Compound & Symmetry & Method & Result & observed \\
\hline
NiGd2O4 & I4/mmm, No. 139 & r2SCAN+U & crystal density 8.44 g cm⁻³; decomposition energy ΔE_d (compound minus competing phases) 144 meV per atom & - \\
TiO2 & P-31m & r2SCAN+U & crystal density 4.32 g cm⁻³; decomposition energy ΔE_d (compound minus competing phases) 86 meV per atom & TiO2 (rutile, P42/mnm): density = 4.17 g/cm³ (given as specific gravity) \\
Ba2NdRuO6 & C2/m & r2SCAN+rVV10 & crystal density 6.71 g cm⁻³; decomposition energy ΔE_d (compound minus competing phases) -45 meV per atom & - \\
AcPt2B & P6222 & r2SCAN & crystal density 13.77 g cm⁻³; decomposition energy ΔE_d (compound minus competing phases) 34 meV per atom; E_coh 6.18 eV/atom; density of states at the Fermi level 0.24 per eV per atom & - \\
PtSr2B10 & Pbam, No. 55 & r2SCAN & crystal density 5.55 g cm⁻³; decomposition energy ΔE_d (compound minus competing phases) 57 meV per atom; E_coh 5.96 eV/atom; density of states at the Fermi level 0.04 per eV per atom & - \\
V3KO7 & Pmmn, No. 59 & r2SCAN+U & crystal density 3.15 g cm⁻³; decomposition energy ΔE_d (compound minus competing phases) 30 meV per atom & - \\
Pd6Li2B & P4/mmm, No. 123 & r2SCAN & crystal density 8.63 g cm⁻³; decomposition energy ΔE_d (compound minus competing phases) 61 meV per atom; E_coh 4.09 eV/atom; density of states at the Fermi level 0.58 per eV per atom & - \\
Co5LiS8 & F-43m, No. 216 & r2SCAN & crystal density 4.32 g cm⁻³; decomposition energy ΔE_d (compound minus competing phases) 25 meV per atom; E_coh 4.09 eV/atom; density of states at the Fermi level 0.37 per eV per atom & - \\
V2PdN & P63/mmc & r2SCAN & crystal density 8.01 g cm⁻³; decomposition energy ΔE_d (compound minus competing phases) 61 meV per atom; E_coh 5.36 eV/atom; density of states at the Fermi level 0.64 per eV per atom & - \\
Mg4RbAs3 & P4/mmm, No. 123 & r2SCAN & crystal density 3.23 g cm⁻³; E_coh 2.83 eV/atom & - \\
Bi3AcS6 & P2_1/m, No. 11 & r2SCAN+rVV10 & crystal density 6.53 g cm⁻³; decomposition energy ΔE_d (compound minus competing phases) -6 meV per atom; E_coh 3.98 eV/atom & - \\
TiYO3F & C2/m, No. 12 & r2SCAN & crystal density 4.16 g cm⁻³; decomposition energy ΔE_d (compound minus competing phases) 38 meV per atom; E_coh 6.78 eV/atom & - \\
carbon & Fd-3m, No. 227 & r2SCAN+rVV10 & crystal density 3.54 g cm⁻³; decomposition energy ΔE_d (compound minus competing phases) 72 meV per atom; E_coh 7.64 eV/atom & density = 3.51 g/cm³ (diamond, type IIa), cohesive energy = 170.9 kcal/mol, or 7.411 eV per atom (diamond, heat of sublimation) \\
Mn2Ni5Ge & P4/mmm & r2SCAN & crystal density 8.63 g cm⁻³; decomposition energy ΔE_d (compound minus competing phases) 39 meV per atom; E_coh 4.43 eV/atom; density of states at the Fermi level 0.50 per eV per atom & - \\
PdTiGe & Pnma, No. 62 & r2SCAN & crystal density 8.12 g cm⁻³; decomposition energy ΔE_d (compound minus competing phases) -77 meV per atom; E_coh 4.96 eV/atom; density of states at the Fermi level 0.11 per eV per atom & - \\
TiMn2O6 & P-31m, No. 162 & r2SCAN & crystal density 4.96 g cm⁻³; decomposition energy ΔE_d (compound minus competing phases) 30 meV per atom; E_coh 5.55 eV/atom & - \\
AlCdAgTe3 & Cc, No. 9 & r2SCAN+rVV10 & crystal density 5.51 g cm⁻³; decomposition energy ΔE_d (compound minus competing phases) 13 meV per atom; E_coh 3.05 eV/atom & - \\
Li3Cs2Br5 & C2/m, No. 12 & r2SCAN+rVV10 & crystal density 3.75 g cm⁻³; decomposition energy ΔE_d (compound minus competing phases) 7 meV per atom; E_coh 3.24 eV/atom & - \\
TiTa4 & R-3m & r2SCAN & crystal density 14.36 g cm⁻³; decomposition energy ΔE_d (compound minus competing phases) 53 meV per atom; E_coh 7.26 eV/atom; density of states at the Fermi level 1.44 per eV per atom & - \\
V2Zr3Ge3 & P6_3/mcm, No. 193 & r2SCAN & crystal density 7.05 g cm⁻³; decomposition energy ΔE_d (compound minus competing phases) 39 meV per atom; E_coh 5.49 eV/atom; density of states at the Fermi level 0.41 per eV per atom & - \\
Fe9Mg2Y & R-3m, No. 166 & r2SCAN & crystal density 6.04 g cm⁻³; decomposition energy ΔE_d (compound minus competing phases) 103 meV per atom; E_coh 4.05 eV/atom; density of states at the Fermi level 0.73 per eV per atom & - \\
PdMnGe & P-62m, No. 189 & r2SCAN & crystal density 8.41 g cm⁻³; decomposition energy ΔE_d (compound minus competing phases) -23 meV per atom; E_coh 4.14 eV/atom; density of states at the Fermi level 0.41 per eV per atom & - \\
Hg2Mg5Sr & Immm, No. 71 & r2SCAN & crystal density 5.07 g cm⁻³; decomposition energy ΔE_d (compound minus competing phases) 10 meV per atom; E_coh 1.68 eV/atom; density of states at the Fermi level 0.46 per eV per atom & - \\
Re2LaSi2 & Imma, No. 74 & r2SCAN & crystal density 10.17 g cm⁻³; decomposition energy ΔE_d (compound minus competing phases) -35 meV per atom; E_coh 6.19 eV/atom; density of states at the Fermi level 0.31 per eV per atom & density = 10.42 g/cm³ (single crystal, X-ray density, X-ray diffraction) \\